crystal; system; theory; remark; result
Ge(111) with a single hydrogen atom chemisorbed on each first-layer germanium atom; etch step (*Ge)SiBr3 + HF(g) + H2O(g) → *GeH + H2O(g) + SiBr3F(g) (HF breaking the last Si-Ge back bond, with H2O as the proton's relay), 1.25 nm² cell; rev-vdW-DF2//r2SCAN+rVV10; not checked against measurements; "ΔE_ads of the co-adsorbed reactant pair (negative if favorable) -0.77 eV; energy of reaction for infinitely separated reactants and products -0.51 eV; energy of the adsorbed products relative to the separated reactants -0.97 eV; energy required to desorb both gaseous products 0.46 eV"
GaN(0001) with 75% of the surface Ga atoms terminated by OH and 25% by H₂O; etch step *Ga + *OH + HF(g) + NH3(g) → *Ga-F + H2O(g) + NH3(g) (HF turning OH into H2O, with NH3 as the proton's relay), 1.05 nm² cell; r2SCAN+rVV10; "not checked against measurements; the polar slab has an unscreened field; the surface is metastable, as it has a lower form"; "pre-reaction coadsorption energy of both molecules, negative when bound -1.30 eV; reaction energy at infinite separation of both reactants and products -0.29 eV; reaction energy from the separated reactants to the separated products, at the best site found -0.35 eV; reaction energy before product desorption, relative to the separated reactants -1.40 eV; E_des of both gaseous products 1.11 eV"
amorphous SiO2 with 1.4 free OH per nm²; "etch step (*O)Si(OH)3 + H2O(g) + H2O(g) → *OH + H2O(g) + Si(OH)4(g) (H2O breaking the last Si-O back bond, with a second H2O as the proton's relay; once the site has reacted with 2 H2O), at the Si that starts bonded to O at 1.62, O at 1.63, O at 1.63 and O at 1.64 Å, whose 1.64 Å bond breaks, 1.45 nm² cell"; HSE06-D3(BJ)//r2SCAN+rVV10; "not checked against measurements; one patch of a glass that a learned potential made; one site of one small amorphous model; the surface is metastable, as it has a lower form"; "ΔE_ads of the co-adsorbed reactant pair (negative if favorable) -2.25 eV; energy of reaction for infinitely separated reactants and products 0.93 eV; reaction energy from separated reactants to separated products at the most favorable site found 0.79 eV; energy of the adsorbed products relative to the separated reactants -0.74 eV; energy required to desorb both gaseous products 1.67 eV"
4H-SiC(000-1), with one H on each top C atom; etch step (*Si)3CH + HF(g) + H2O(g) → (*Si)3CF + H2(g) + H2O(g) (HF replacing H, with H2O as the proton's relay), 0.98 nm² cell; HSE06-D3(BJ)//r2SCAN+rVV10; "not checked against measurements; on the hexagonally stacked one of this polytype's two terraces"; "ΔE_ads of the co-adsorbed reactant pair (negative if favorable) -0.70 eV; energy of reaction for infinitely separated reactants and products 1.56 eV"
β-Si₃N₄(0001) substrate with reactive-site densities of 6.0 NH₂/nm² and 6.0 NH/nm²; "reaction N-AlCl2* + NH3 + NH3 → N-AlCl(NH2)* + NH3·HCl (co-reactant's ligand exchange; following N-H* + AlCl3 → N-AlCl2* + HCl; the grafted Al is bonded to one N and two NH2 of the surface), 1.50 nm² cell"; r2SCAN+rVV10; not checked against measurements; E_ads of both co-adsorbed molecules before reaction (negative if bound) -0.80 eV
H-terminated Si₀.₅Ge₀.₅(100)-(2×1) with one H per dimer atom; etch step (*GeH)(*Si)2Si(OH) + H2O(g) + H2O(g) → (*GeH)(*Si)Si(OH)2 + *SiH + H2O(g) (H2O breaking the Si-Si back bond, with a second H2O as the proton's relay), at the Si that starts bonded to O at 1.66, Si at 2.35, Si at 2.36 and Ge at 2.47 Å, whose 2.36 Å bond breaks, 1.22 nm² cell; r2SCAN+rVV10; "not checked against measurements; one random arrangement of the alloy"; "ΔE_ads of the co-adsorbed reactant pair (negative if favorable) -1.00 eV; energy of reaction for infinitely separated reactants and products -0.50 eV; energy of the adsorbed products relative to the separated reactants -0.92 eV; E_des of the gaseous product 0.42 eV"
(101̄0) surface of AlN with one OH bonded to each outermost aluminum atom and one H to each outermost nitrogen atom; etch step *Al + *NH + HF(g) + HF(g) → *Al-F + *NH-H + HF(g) (HF splitting its H-F bond over Al and NH, with a second HF as the proton's relay), 0.93 nm² cell; r2SCAN+rVV10; "not checked against measurements; the surface is metastable, as it has a lower form"; ΔE_ads of the co-adsorbed reactant pair (negative if favorable) -1.62 eV
amorphous Si2N2O with 1.7 NH2, 3.4 OH and 3.4 NH per nm²; etch step (*NH)2(*O)SiF + HF(g) + H2O(g) → (*NH)(*O)SiF2 + *NH2 + H2O(g) (HF breaking the Si-N back bond, with H2O as the proton's relay), at the Si that starts bonded to F at 1.59, O at 1.64, N at 1.69 and N at 1.71 Å, whose 1.71 Å bond breaks, 1.18 nm² cell; HSE06-D3(BJ)//r2SCAN+rVV10; "not checked against measurements; a proton is already shared or passed in the adsorbed state; one patch of a glass that a learned potential made; one site of one small amorphous model; the surface is metastable, as it has a lower form"; ΔE_ads of the co-adsorbed reactant pair (negative if favorable) -1.49 eV
Si(111) with a single hydrogen atom chemisorbed on each first-layer silicon atom; etch step (*Si)3Si(OH) + H2O(g) + NH3(g) → (*Si)2Si(OH)2 + *SiH + NH3(g) (H2O breaking the Si-Si back bond, with NH3 as the proton's relay), 1.15 nm² cell; rev-vdW-DF2//r2SCAN+rVV10; not checked against measurements; "ΔE_ads of the co-adsorbed reactant pair (negative if favorable) -0.97 eV; energy of reaction for infinitely separated reactants and products -0.10 eV; energy of the adsorbed products relative to the separated reactants -0.28 eV; E_des of the gaseous product 0.19 eV"
fluorinated rutile GeO2(110), with 5.6 terminal F and 5.6 bridging F per nm²; etch step *GeF2 + *O + HF(g) + H2O(g) → *GeF2-F + *O-H + H2O(g) (HF splitting its H-F bond over GeF2 and O, with H2O as the proton's relay), at a site with one Ge that starts bonded to O at 1.84, O at 1.84, O at 1.86, O at 1.86, F at 1.92 and F at 1.92 Å, 1.07 nm² cell; RPBE//r2SCAN+rVV10; "not checked against measurements; sensitive to the slab's thickness"; ΔE_ads of the co-adsorbed reactant pair (negative if favorable) -0.35 eV